DFT results

c-BN, Mg_B-Mg_B, charge -1, spin 1/2, about C2v symmetry, nucleus: B with 4 N at 1.51 to 1.58 Å, 2.95 Å from the atom with the most spin, mean of 4 alike by r2SCAN on HSE06 geometries -> C_Q(¹¹B) -0.49 MHz, integrated spin magnetization in the atom's Voronoi volume -0.004 electrons